Task: estimate the r2SCAN+rVV10 result for a-(Ga2O3)0.351(SiO2)0.378(WO3)0.27 (remark: a learned potential made the glass; the cells have voids).
Answer: electronic dielectric constant 2.86 and εs 7.63

Task: estimate the r2SCAN+rVV10 result for a-Ge28As29Te23Se20 (remark: a learned potential made the glass).
Answer: ρ 4.91 g/cm3